With r²SCAN, we obtain for a neutral vacant Ti site (Va_Ti) (14-fold site) in RuTi2 (P4/mmm) (24-atom host supercell, Ti-rich regime) an E_form of 2.84 eV.

Calculations on a neutral Pb-on-In antisite (Pb_In) in a sheet of PbIn2F4 (28-atom supercell, referenced to the pure elements) with GGA-PBEsol yield an E_form of 1.44 eV.

Calculations on a neutral vacant Ga site (Va_Ga) (5-fold site) in Ga12FeY4 (Im-3m) (34-atom supercell, referenced to the pure elements) with r2SCAN+rVV10 (remark: doubtful: it includes the strain energy of another functional's geometry) yield an E_form of 1.64 eV.

Calculations on a neutral O interstitial defect (O_i) in Sn3TaSSe7 (Pm) (24-atom supercell, referenced to the pure elements) with SevenNet-l3i5 (machine-learned potential) (remark: doubtful: it includes the strain energy of another functional's geometry) yield an E_form of -0.94 eV.

With GGA-PBEsol, we obtain for a neutral Li interstitial defect (Li_i) in MnCu2SiSe4 (I-42m) (32-atom supercell, referenced to the pure elements) an E_form of -0.49 eV.

With AM05, we obtain for a neutral B vacancy (site 1 of 2) in Al3B2As5 (R3m) (70-atom cell, from the pure elements) (remark: doubtful: it includes the strain energy of another functional's geometry) an E_form of 0.58 eV.

With GGA-PBEsol, we obtain for a neutral Kr interstitial defect (Kr_i) in Sr6N2BiSb (Fm-3m) (30-atom supercell, referenced to the pure elements) an E_form of 4.29 eV.

Calculations on a neutral vacant In site (Va_In) in NiInSb (F-43m) (24-atom supercell, referenced to the pure elements) with GGA-PBEsol yield an E_form of 0.81 eV.

Calculations on a neutral Zn-on-Sr antisite in BaSrZnWO6 (F-43m) (40-atom cell, from the pure elements) with DFT-LDA (remark: doubtful: it includes the strain energy of another functional's geometry) yield an E_form of 7.66 eV.

With MACE-MPA-0 (machine-learned potential), we obtain for a neutral vacant vanadium site (Va_V) in Mn4VZr (F-43m) (24-atom supercell, referenced to the pure elements) an E_form of 2.63 eV.

Calculations on a neutral F interstitial in InAlP2 (Cm) (36-atom cell, from the pure elements) with r²SCAN yield an E_form of -2.14 eV.

With MS2, we obtain for a neutral vacant Cd site (Va_Cd) (site 3 of 6) in Cd6S5Se (Cm) (36-atom supercell, referenced to the pure elements) (remark: doubtful: it includes the strain energy of another functional's geometry) an E_form of 4.03 eV.

With r²SCAN, we obtain for a neutral vacant Al site (Va_Al) in Sn2Al3CoLa3 (P31m) (27-atom supercell, referenced to the pure elements) an E_form of 1.34 eV.

Calculations on a neutral In vacancy (site 2 of 2) in In2Al2P3As (P3m1) (32-atom cell, from the pure elements) with r2SCAN+D4 (remark: doubtful) yield an E_form of 4.32 eV.

Calculations on a neutral Se-on-S antisite (Se_S) in In3Se2S (C2/m) (36-atom supercell, referenced to the pure elements) with r2SCAN+rVV10 (remark: doubtful: it includes the strain energy of another functional's geometry) yield an E_form of 0.21 eV.

With r²SCAN, we obtain for a neutral vacant Al site (Va_Al) in AlTlF4 (C2/c) (24-atom supercell, referenced to the pure elements) an E_form of 12.55 eV.